Within r2SCAN+U, HgMn(SeO4)2 (C2/m) is found to have an average volume of mercury atoms by Bader partitioning of 19.2 Å³, an average volume of manganese atoms by Bader partitioning of 9.9 Å³, an average volume of selenium atoms by Bader partitioning of 8.6 Å³ and an average volume of oxygen atoms by Bader partitioning of 15.7 Å³.
Within r2SCAN meta-GGA, Sr<sub>3</sub>RuO<sub>6</sub> (P2<sub>1</sub>/c, #14) is found to have a Drude plasma frequency of 0.43 eV, an rms Fermi velocity ⟨v_F²⟩^(1/2) of 0.60 ×10⁵ m/s, a bulk resistivity × electron mean free path of 175 ×10⁻¹⁶ Ω m², a minimum plasma frequency of 0.37 eV, a maximum plasma energy ħω_p of 0.48 eV and a product of resistivity and electron mean free path along the most favourable axis of 149 ×10⁻¹⁶ Ω m².
TlAg(CO<sub>3</sub>)<sub>2</sub> (R-3, #148) was studied in HSE06 hybrid DFT, where its computed E<sub>gap</sub> equals 2.29 eV.
LaNi4Pt (Cmmm) was studied in r2SCAN meta-GGA, where its L* (CIELAB colour) equals 81, its a* value equals 1, its b* coordinate in CIELAB colour space equals 2 and its chroma C* equals 2.